{"formula": "Hf₃P(100)", "sg": "I4̄", "xc": "r2SCAN", "E_surf [J m⁻²]": 2.1}
{"formula": "Hf6NiAlSb", "sg": "P-6", "case": "(21-30) surface, no spin", "xc": "r2SCAN", "E_surf [J m⁻²]": 2.0}
{"formula": "β-tridymite silica(101̄0)", "lab value": "SiO2 (quartz, P3121): surface energy 1.03 J/m² (single crystal, (10-10) face, fracture surface energy)", "xc": "r2SCAN", "E_surf [J m⁻²]": 1.8}
{"formula": "Gd₃MgO(110)", "sg": "Pm3̄m", "xc": "r2SCAN", "E_surf [J m⁻²]": 1.0}
{"formula": "MgZr₃N(101̄3)", "sg": "P3m1", "xc": "r2SCAN", "E_surf [J m⁻²]": 1.5}
{"formula": "Ta₃Re₂CoSi₂B(101̄0)", "sg": "P6̄2m", "xc": "r2SCAN", "E_surf [J m⁻²]": 2.6}
{"formula": "HfTa3N6", "sg": "P21/m", "case": "(10-1) surface", "xc": "r2SCAN", "E_surf [J m⁻²]": 1.5}
{"formula": "ZnCr₄Se₃S(112̄0)", "sg": "P3̄1m", "xc": "r2SCAN", "E_surf [J m⁻²]": 0.7}
{"formula": "InS", "sg": "Fm-3m", "case": "(211) surface", "xc": "r2SCAN+rVV10", "E_surf [J m⁻²]": 0.1}
{"formula": "ZrNi₂RuBe₂(041)", "sg": "Cmmm", "case": "spin-restricted", "xc": "r2SCAN", "E_surf [J m⁻²]": 2.6}
{"formula": "PaNi2OsBe2", "sg": "Cmmm", "case": "(221) surface, no spin", "xc": "LDA", "E_surf [J m⁻²]": 2.5}
{"formula": "TiIr₅Si(001)", "sg": "P4/mmm", "xc": "r2SCAN", "E_surf [J m⁻²]": 2.2}
{"formula": "Mg₂Pd₈P(113)", "sg": "P4/mmm", "xc": "r2SCAN", "E_surf [J m⁻²]": 1.4}
{"formula": "MnFe6CoRhPt", "sg": "P4mm", "case": "(001) surface", "xc": "r2SCAN", "E_surf [J m⁻²]": 2.0}
{"formula": "Ta₃W₂SiB₂(001)", "sg": "I4cm", "case": "different surface termination", "xc": "r2SCAN", "E_surf [J m⁻²]": 3.2}
{"formula": "LaYScAlO6", "sg": "P-1", "case": "(-112) surface", "xc": "r2SCAN", "E_surf [J m⁻²]": 1.4}
{"formula": "Zr₃P(010)", "sg": "Pnma", "xc": "r2SCAN", "E_surf [J m⁻²]": 1.9}
{"formula": "Rh₃InSn(101̄1)", "sg": "R3̄m", "xc": "r2SCAN", "E_surf [J m⁻²]": 1.3}
{"formula": "Sc3P", "sg": "Cmcm", "case": "(041) surface", "xc": "PBEsol", "E_surf [J m⁻²]": 1.4}
{"formula": "ThNi4Al", "sg": "Cmmm", "case": "(041) surface, no spin", "xc": "r2SCAN", "E_surf [J m⁻²]": 1.9}
{"formula": "Sr₂BeSi₂O₇(100)", "sg": "P4̄2₁m", "xc": "r2SCAN", "E_surf [J m⁻²]": 1.2}
{"formula": "Zr₃NbN(100)", "sg": "Pm3̄m", "xc": "r2SCAN", "E_surf [J m⁻²]": 1.8}
{"formula": "In₄GaN₅(102̄)", "sg": "P2₁", "xc": "r2SCAN", "E_surf [J m⁻²]": 1.6}